monoclinic Hf₂N₂O (C2/c, No. 15) was studied in r2SCAN meta-GGA, where its energy relative to the P2/c order equals -29.68 meV/atom.